First-principles data

Al₅CuCo₄ (No. 166), +2% biaxial strain in the (0001) plane by r2SCAN => out-of-plane strain ε⊥ for the (0001) orientation -0.861 %
Fe₂TiScC (No. 123) by HSE06 (remark: doubtful: a missing or small moment may come from starting with too little spin, or none) => density of states within about 0.2 eV of the Fermi energy 0.623 states/eV per atom
Ti₇Ag (No. 225) by PBEsol => enthalpy of formation 0.08 eV/atom
ZnHg₂SnTe₄ (No. 160) by LDA => average volume per atom 34.9 Å³/atom
Li4CaBi2 (R-3m) by r2SCAN => harmonic mean of the directional hole effective masses 0.218 m_0
MoZrS₂Te₂ (No. 156) by r²SCAN+D3(BJ) => a 3.542 Å, c lattice constant 13.13 Å, calculated density 5.898 g/cm³, average nearest-neighbor distance ⟨dNN⟩ 2.601 Å
CoRb₃H₆ (No. 225), +1.2% biaxial strain in the (111) plane by SevenNet-l3i5 (machine-learned potential) => strain energy Es 0.695 meV/atom, mean biaxial stress (tension positive) 0.556 GPa
ScO₂ (No. 12), -1.2% biaxial strain in the (001) plane by r²SCAN+D3(BJ) => strain energy Es 3.155 meV/atom, mean biaxial stress (tension positive) -4.123 GPa
Al₄As₃Sb (No. 160), +1% uniaxial strain along [0001] by PET-OMat-S (machine-learned potential) => average volume per atom 25.3 Å³/atom
Al₂Pt₃Co (No. 99) by LDA (VWN) => theoretical band gap Eg 0.00 eV
VLa₃Sb₅ (No. 193) by PET-OMat-S (machine-learned potential) => enthalpy of formation -0.86 eV/atom
NiRh₅Ir₄ (No. 123), -0.5% uniaxial strain along [001] by PBEsol => density of states within about 0.2 eV of the Fermi energy 1.218 states/eV per atom, strain energy Es 0.374 meV/atom, stress along the uniaxial loading direction (positive for tension) -1.687 GPa
Ca₄S₃ (No. 166) by PET-OMat-S (machine-learned potential) => average volume per atom 26.2 Å³/atom
CdO (Fm-3m) by r²SCAN+D3(BJ) => VRH shear modulus G 55.22 GPa, E_Hill 148.0 GPa, aggregate compressional wave velocity VP 5.279 km s⁻¹, vt (polycrystal) 2.598 km s⁻¹, Debye temperature from elastic constants 369.1 K [lab value: Debye temperature = 415 K (cubic)]
Mn₂CaP₂ (No. 164) by r2SCAN => density of states within about 0.2 eV of the Fermi energy 0.622 states/eV per atom, electron spin polarization in an energy window around EF -16.91 %, highest spin magnetic moment among all atomic sites 2.971 Bohr magnetons
Co₃FeSi₂ (No. 12), C2/m order with 47% unlike pairs by r2SCAN (remark: doubtful) => density of states within about 0.4 eV of the Fermi energy 0.344 states/eV per atom, electron spin polarization in an energy window around EF -26.42 %, highest spin magnetic moment among all atomic sites 3.153 Bohr magnetons